Q: What does r2SCAN+rVV10 give for rock salt AlN with Mg on 18.8% of the cation sites and compensating vacancies on 6.25% of the N sites (stress-free, one quasi-random Al39Mg9N45 cell)?
A: The unit-cell volume per cation site is 17.30 Å^3.